When a surface O atom (bonded to O and 3 Hf; 2.4 Å below the adsorbate-free surface's top heavy atom; one of 2 alike) beside reacted F2 (split into 2 × F (on Hf)) on hydroxylated m-HfO2(-111) termination (per nm²: 2.3 terminal OH, 2.3 μ-OH, 2.3 H2O) (coverage 0.76 per nm²) is calculated with PBEsol ΔSCF on r2SCAN+rVV10 geometries (remark: its lab check passed, but had no case like this; other products may be lower; less sure, as electrons probably drifted into a level that the hole pulls down), the BE(O 1s) relative to E_vac of the surface prior to adsorption (single-line experimental calibration) is 537.00 eV and the O 1s core-level shift with respect to the substrate line is 2.11 eV.
We ran HSE06 ΔSCF on r2SCAN+rVV10 geometries on a surface O atom (bonded to Si, and to Si of the adsorbate; level with the adsorbate-free surface's top heavy atom) beside the adsorbed product of the step O-SiMe2(OMe)* + O3 → O-SiMe(OMe)(OOOMe)* (earlier: SiMe2(OMe)2 binds at O-H and loses OMe as MeOH) on OH-terminated α-cristobalite SiO2(101) bearing 4.9 single Si–OH groups per square nanometer (coverage 0.61 per nm²) (remark: its lab check passed, but had no case like this; the product may have lower forms) and found that its BE(O 1s) relative to E_vac of the surface prior to adsorption (single-line experimental calibration) is 538.04 eV and its O 1s core-level shift with respect to the substrate line is 0.09 eV.
We ran HSE06 ΔSCF on r2SCAN+rVV10 geometries on a surface O atom (bonded to H and 2 Zn; accepting an H bond from O; 0.2 Å above the adsorbate-free surface's top heavy atom) beside intact adsorbed SiF4 on hydroxylated wurtzite ZnO(0001) (5.6 bridging OH/nm²) (coverage 0.92 per nm²) (remark: its lab check passed, but had no case like this; the slab has an unscreened polarization field; the slab's own field lowers the top's lines by roughly 0.2 eV against the substrate's; a bond of the surface opens) and found that its BE(O 1s) relative to E_vac of the surface prior to adsorption (single-line experimental calibration) is 534.59 eV and its O 1s core-level shift with respect to the substrate line is 1.48 eV.